DFT-r2SCAN run on Cs2Zn3Te4 (Ibam) finished: ρ = 5.10 g/cm3, formation energy with respect to competing phases = -15 meV atom⁻¹, cohesive energy of the solid = 2.52 eV/atom
DFT-r2SCAN run on tetragonal vanadium chromium silicide VCr2Si6 (No. 139) finished: ρ = 5.01 g/cm3, formation energy with respect to competing phases = 29 meV atom⁻¹, cohesive energy of the solid = 4.71 eV/atom, DOS at EF = 0.29 per eV per atom